Computed values

crystal & space group & method & result \\
\hline
BaAg6Au6 & Immm & DFT-r2SCAN & principal component of the electric field gradient at the barium site 2.40 ×10²¹ V/m²; Ba-site field-gradient asymmetry parameter 0.07; magnitude of e²qQ/h at the Ba site 13.7 MHz; highest-frequency Ba NQR line 6.86 MHz \\
rhombohedral FeO₆Sr₃Y & R3̄c & r²SCAN+U & principal component of the electric field gradient at the strontium site 4.80 ×10²¹ V/m²; Sr-site field-gradient asymmetry parameter 0.23; magnitude of e²qQ/h at the Sr site 35.4 MHz; highest-frequency Sr NQR line 5.88 MHz; principal component of the electric field gradient at the iron site -1.59 ×10²¹ V/m²; Fe-site field-gradient asymmetry parameter 0.00 \\
orthorhombic InMgO₃Rb & Cmcm & DFT-r2SCAN & principal component of the electric field gradient at the rubidium site 11.8 ×10²¹ V/m²; Rb-site field-gradient asymmetry parameter 0.00; magnitude of e²qQ/h at the Rb site 38.1 MHz; highest-frequency Rb NQR line 19.1 MHz; principal component of the electric field gradient at the magnesium site -0.27 ×10²¹ V/m²; Mg-site field-gradient asymmetry parameter 0.54 \\
tetragonal Ni₉ScSn₂ & P4/mmm & DFT-r2SCAN & principal component of the electric field gradient at the scandium site 0.84 ×10²¹ V/m²; Sc-site field-gradient asymmetry parameter 0.00; magnitude of e²qQ/h at the Sc site 4.49 MHz; highest-frequency Sc NQR line 0.962 MHz; principal component of the electric field gradient at the tin site 0.37 ×10²¹ V/m²; Sn-site field-gradient asymmetry parameter 0.00 \\
monoclinic B₅La₂Os₂Re & C2 & DFT-r2SCAN & principal component of the electric field gradient at the lanthanum site -19.0 ×10²¹ V/m²; La-site field-gradient asymmetry parameter 0.33; magnitude of e²qQ/h at the La site 94.5 MHz; highest-frequency La NQR line 20.0 MHz; principal component of the electric field gradient at the rhenium site 54.3 ×10²¹ V/m²; Re-site field-gradient asymmetry parameter 0.49 \\
orthorhombic CoSc₃Si₂ & Pnma & DFT-r2SCAN & principal component of the electric field gradient at the cobalt site 11.0 ×10²¹ V/m²; Co-site field-gradient asymmetry parameter 0.13; magnitude of e²qQ/h at the Co site 112 MHz; highest-frequency Co NQR line 23.9 MHz \\
CaYGa & P63/mmc & DFT-r2SCAN & principal component of the electric field gradient at the gallium site 2.54 ×10²¹ V/m²; Ga-site field-gradient asymmetry parameter 0.00; magnitude of e²qQ/h at the Ga site 10.5 MHz; highest-frequency Ga NQR line 5.25 MHz \\
Th3Ni5 & P-62m & DFT-r2SCAN & principal component of the electric field gradient at the thorium site 10.6 ×10²¹ V/m²; Th-site field-gradient asymmetry parameter 0.27; magnitude of e²qQ/h at the Th site 799 MHz; highest-frequency Th NQR line 236 MHz \\
monoclinic Ge₂RuY₂ & C2/m & DFT-r2SCAN & principal component of the electric field gradient at the ruthenium site 5.27 ×10²¹ V/m²; Ru-site field-gradient asymmetry parameter 0.82; magnitude of e²qQ/h at the Ru site 58.6 MHz; highest-frequency Ru NQR line 16.0 MHz \\
cubic Cr₄FeNiS₈ & F4̄3m & DFT-r2SCAN & principal component of the electric field gradient at the nickel site -13.9 ×10²¹ V/m²; Ni-site field-gradient asymmetry parameter 0.00; magnitude of e²qQ/h at the Ni site 54.3 MHz; highest-frequency Ni NQR line 27.2 MHz; principal component of the electric field gradient at the iron site 1.78 ×10²¹ V/m²; Fe-site field-gradient asymmetry parameter 0.00 \\
orthorhombic Cu₄Sc₃Sn₄ & Immm & DFT-r2SCAN & principal component of the electric field gradient at the copper site -1.60 ×10²¹ V/m²; Cu-site field-gradient asymmetry parameter 0.61; magnitude of e²qQ/h at the Cu site 8.51 MHz; highest-frequency Cu NQR line 4.51 MHz \\
Ag5Sn2 & C2/c & DFT-r2SCAN & principal component of the electric field gradient at the tin site -5.30 ×10²¹ V/m²; Sn-site field-gradient asymmetry parameter 0.39 \\